Simulation summary

Compound  Symmetry  Method  Result
half-Heusler TiIrSb  F-43m, #216  r2SCAN  E_above_hull 0.0 meV atom⁻¹; cohesive energy per atom 5.72 eV per atom; density 10.4 g/cm^3; formation energy per atom including spin-orbit coupling -0.925 eV per atom
HfTaSe4  P2/m, #10  r2SCAN+rVV10  DOS(EF) 0.34 per eV per atom
Ba8SrPd4  C2/m, #12  r2SCAN  log-log slope of magnetic moment versus volume -3.64; inverse volume compressibility 15.4 GPa
PdCrTe6  P-1, #2  r2SCAN+rVV10  number of electrons in occupied 4d states per Pd atom 9.1; occupied Pd 4d band center relative to the Fermi level -3.76 eV; number of electrons in occupied 3d states per Cr atom 5.0; occupied Cr 3d band center relative to the Fermi level -2.31 eV; number of electrons in occupied 5s states per Te atom 1.9; occupied Te 5s band center relative to the Fermi level -11.55 eV
Cs2Pd(NO2)2Cl2  P-1, #2  r2SCAN  formation enthalpy -1.04 eV per atom
NaLiCdF4  Imma  r2SCAN  cell volume per atom 13.1 Å³/atom
Ba4In2Te2Se5  P4/mbm, #127  r2SCAN+rVV10  modulus of rigidity 18.0 GPa; tensile modulus 45.8 GPa; Poisson ratio 0.27; density 5.65 g/cm^3; inverse volume compressibility 33.7 GPa; AU 0.20
Y6P2TeS3  C2/m, #12  r2SCAN  D(EF) with spin-orbit interaction 0.31 per eV per atom